Calculated properties

According to PBEsol on r2SCAN+rVV10 geometries, a free-standing Hf₀.₅Zr₀.₅O₂ slab (parent phase: polar orthorhombic Pca21, orientation: (001), cation layers: 4) (polar c axis, alternating Hf/Zr planes, (1×2) surface cell, 1 O²⁻ added to the positive face and as many removed from the negative face per 53 Å²) (remark: not checked against measurements; it may have no barrier to the lower form; rough, as the bare film leaves this phase; only metastable) has an energy change from the bare film (per pair of charges put on the faces, negative if favorable) of 2.383 eV.
According to LC-ωPBE-D3(BJ)/SMD//B3LYP-D4, Si–O bond cleavage in Si(OH)₂F-OSiH₃ (a cluster model of SiO₂) by HF₂⁻ in aqueous solution (with 2 extra explicit water molecules and 1 M etchant, via an associative route) (remark: this method missed its lab check; rough, as its top isn't a saddle) has a Gibbs energy barrier at 25 °C (largest rise from the reactants or any minimum reached first) of 37.4 kJ/mol and a log10 of the Eyring rate per bond in s⁻¹ (25 °C, 1 mol/L of etchant) of 6.2.